orthorhombic Y$_{3}$GaO$_{6}$ (space group No. 36) / r2SCAN meta-GGA / 2p-projected electron count per O site in the occupied bands 4.9 / band center ε_2p − E$_{VBM}$ of occupied O states -1.72 eV
monoclinic C$_{19}$H$_{16}$O$_{2}$ (space group No. 4) / r²SCAN+rVV10 / 2p-projected electron count per C site in the occupied bands 2.8 / band center ε_2p − E$_{VBM}$ of occupied C states -4.71 eV / 1s-projected electron count per H site in the occupied bands 0.7 / band center ε_1s − E$_{VBM}$ of occupied H states -5.61 eV / 2p-projected electron count per O site in the occupied bands 4.5 / band center ε_2p − E$_{VBM}$ of occupied O states -3.79 eV
TiV2O6 (space group C2/m) / r²SCAN+U / 3d-projected electron count per Ti site in the occupied bands 1.8 / band center ε_3d − E$_{VBM}$ of occupied Ti states -4.98 eV / 3d-projected electron count per V site in the occupied bands 3.0 / band center ε_3d − E$_{VBM}$ of occupied V states -3.99 eV / 2p-projected electron count per O site in the occupied bands 4.9 / band center ε_2p − E$_{VBM}$ of occupied O states -4.32 eV
La2Pt4InGa3 (space group P-4m2) / r2SCAN meta-GGA / 5d-projected electron count per La site in the occupied bands 1.9 / occupied La 5d band center relative to the Fermi level -2.74 eV / 4f-projected electron count per La site in the occupied bands 0.2 / occupied La 4f band center relative to the Fermi level -2.01 eV / 5d-projected electron count per Pt site in the occupied bands 9.0 / occupied Pt 5d band center relative to the Fermi level -3.48 eV
BaGa3Cr9O19 (space group P63mc) / r²SCAN+U / 3d-projected electron count per Cr site in the occupied bands 4.1 / band center ε_3d − E$_{VBM}$ of occupied Cr states -2.74 eV / 2p-projected electron count per O site in the occupied bands 5.0 / band center ε_2p − E$_{VBM}$ of occupied O states -4.16 eV
hexagonal SrNi$_{2}$Cu$_{3}$ (space group No. 191) / r2SCAN meta-GGA / 3d-projected electron count per Ni site in the occupied bands 9.1 / occupied Ni 3d band center relative to the Fermi level -1.16 eV / 3d-projected electron count per Cu site in the occupied bands 9.8 / occupied Cu 3d band center relative to the Fermi level -2.96 eV
tetragonal SmRe$_{4}$Si$_{2}$ (space group No. 136) / r2SCAN meta-GGA / 5d-projected electron count per Sm site in the occupied bands 2.4 / occupied Sm 5d band center relative to the Fermi level -2.87 eV / 5d-projected electron count per Re site in the occupied bands 6.0 / occupied Re 5d band center relative to the Fermi level -2.99 eV / 3p-projected electron count per Si site in the occupied bands 2.9 / occupied Si 3p band center relative to the Fermi level -3.98 eV
monoclinic Pt$_{5}$Bi$_{8}$I$_{3}$ (space group No. 12) / r²SCAN+rVV10 / 5p-projected electron count per I site in the occupied bands 5.4 / occupied I 5p band center relative to the Fermi level -2.26 eV
trigonal Sn$_{2}$MoO$_{6}$ (space group No. 150) / r²SCAN+U / 5s-projected electron count per Sn site in the occupied bands 0.6 / band center ε_5s − E$_{VBM}$ of occupied Sn states -7.68 eV / 5p-projected electron count per Sn site in the occupied bands 0.9 / band center ε_5p − E$_{VBM}$ of occupied Sn states -5.29 eV / 4d-projected electron count per Mo site in the occupied bands 3.7 / band center ε_4d − E$_{VBM}$ of occupied Mo states -3.60 eV
tetragonal Mg$_{5}$Pt$_{4}$Ge (space group No. 123) / r2SCAN meta-GGA / 5d-projected electron count per Pt site in the occupied bands 9.4 / occupied Pt 5d band center relative to the Fermi level -3.35 eV / 4s-projected electron count per Ge site in the occupied bands 1.8 / occupied Ge 4s band center relative to the Fermi level -8.32 eV / 4p-projected electron count per Ge site in the occupied bands 3.4 / occupied Ge 4p band center relative to the Fermi level -3.24 eV
tetragonal K$_{4}$TlPu$_{3}$O$_{12}$ (space group No. 87) / r²SCAN+U / 6d-projected electron count per Pu site in the occupied bands 1.6 / band center ε_6d − E$_{VBM}$ of occupied Pu states -3.73 eV / 5f-projected electron count per Pu site in the occupied bands 4.8 / band center ε_5f − E$_{VBM}$ of occupied Pu states -2.33 eV / 2p-projected electron count per O site in the occupied bands 4.5 / band center ε_2p − E$_{VBM}$ of occupied O states -2.75 eV
monoclinic Cu$_{2}$Au$_{8}$Sn (space group No. 12) / r2SCAN meta-GGA / 3d-projected electron count per Cu site in the occupied bands 9.8 / occupied Cu 3d band center relative to the Fermi level -2.37 eV / 5d-projected electron count per Au site in the occupied bands 9.7 / occupied Au 5d band center relative to the Fermi level -4.58 eV / 5s-projected electron count per Sn site in the occupied bands 1.7 / occupied Sn 5s band center relative to the Fermi level -7.35 eV
orthorhombic Ba$_{3}$Pd$_{2}$Sn$_{3}$ (space group No. 63) / r2SCAN meta-GGA / 5p-projected electron count per Sn site in the occupied bands 3.3 / occupied Sn 5p band center relative to the Fermi level -1.89 eV
RbGaSn2F8 (space group P-1) / r²SCAN+rVV10 / 4p-projected electron count per Rb site in the occupied bands 6.0 / band center ε_4p − E$_{VBM}$ of occupied Rb states -9.21 eV / 4s-projected electron count per Ga site in the occupied bands 0.4 / band center ε_4s − E$_{VBM}$ of occupied Ga states -7.62 eV / 4p-projected electron count per Ga site in the occupied bands 0.6 / band center ε_4p − E$_{VBM}$ of occupied Ga states -5.55 eV
orthorhombic La$_{2}$Cu$_{2}$Au$_{3}$ (space group No. 63) / r2SCAN meta-GGA / 5d-projected electron count per Au site in the occupied bands 9.6 / occupied Au 5d band center relative to the Fermi level -5.12 eV
trigonal Y$_{3}$ZnIn$_{2}$ (space group No. 164) / r2SCAN meta-GGA / 5p-projected electron count per In site in the occupied bands 2.4 / occupied In 5p band center relative to the Fermi level -2.05 eV
trigonal Ba$_{3}$ThZr$_{2}$O$_{9}$ (space group No. 164) / r2SCAN meta-GGA / 4d-projected electron count per Zr site in the occupied bands 1.8 / band center ε_4d − E$_{VBM}$ of occupied Zr states -2.67 eV / 2p-projected electron count per O site in the occupied bands 5.0 / band center ε_2p − E$_{VBM}$ of occupied O states -1.61 eV
BaScPuO6 (space group P-31c) / r²SCAN+U / 5p-projected electron count per Ba site in the occupied bands 5.9 / band center ε_5p − E$_{VBM}$ of occupied Ba states -10.16 eV / 3d-projected electron count per Sc site in the occupied bands 1.2 / band center ε_3d − E$_{VBM}$ of occupied Sc states -2.25 eV / 6d-projected electron count per Pu site in the occupied bands 1.6 / band center ε_6d − E$_{VBM}$ of occupied Pu states -3.24 eV
La5In3Br (space group P63/mcm) / r2SCAN meta-GGA / 5p-projected electron count per In site in the occupied bands 2.2 / occupied In 5p band center relative to the Fermi level -1.03 eV / 4p-projected electron count per Br site in the occupied bands 5.1 / occupied Br 4p band center relative to the Fermi level -6.01 eV
monoclinic Zr$_{2}$Ta$_{4}$Al$_{3}$C$_{3}$ (space group No. 15) / r2SCAN meta-GGA / 4d-projected electron count per Zr site in the occupied bands 2.9 / occupied Zr 4d band center relative to the Fermi level -2.71 eV / 5d-projected electron count per Ta site in the occupied bands 3.9 / occupied Ta 5d band center relative to the Fermi level -3.36 eV / 3p-projected electron count per Al site in the occupied bands 2.4 / occupied Al 3p band center relative to the Fermi level -3.33 eV
rhombohedral Zn$_{2}$FeV$_{3}$O$_{8}$ (space group No. 166) / r²SCAN+U / 3d-projected electron count per Zn site in the occupied bands 9.9 / band center ε_3d − E$_{VBM}$ of occupied Zn states -6.16 eV / 3d-projected electron count per Fe site in the occupied bands 5.7 / band center ε_3d − E$_{VBM}$ of occupied Fe states -6.92 eV / 3d-projected electron count per V site in the occupied bands 3.1 / band center ε_3d − E$_{VBM}$ of occupied V states -2.69 eV
tetragonal Y$_{2}$Ti$_{2}$O$_{5}$S$_{2}$ (yttrium titanium oxysulfide) (space group No. 139) / r2SCAN meta-GGA / 3p-projected electron count per S site in the occupied bands 4.8 / band center ε_3p − E$_{VBM}$ of occupied S states -1.73 eV
C14H10N2O9Re2 (space group P-1) / r²SCAN+rVV10 / 2p-projected electron count per N site in the occupied bands 3.6 / band center ε_2p − E$_{VBM}$ of occupied N states -5.43 eV / 1s-projected electron count per H site in the occupied bands 0.7 / band center ε_1s − E$_{VBM}$ of occupied H states -5.65 eV / 5d-projected electron count per Re site in the occupied bands 5.9 / band center ε_5d − E$_{VBM}$ of occupied Re states -2.61 eV
CeCoSi (space group P4/nmm) / r2SCAN meta-GGA / 5d-projected electron count per Ce site in the occupied bands 2.5 / occupied Ce 5d band center relative to the Fermi level -2.12 eV / 4f-projected electron count per Ce site in the occupied bands 1.1 / occupied Ce 4f band center relative to the Fermi level -0.50 eV / 3d-projected electron count per Co site in the occupied bands 7.9 / occupied Co 3d band center relative to the Fermi level -2.05 eV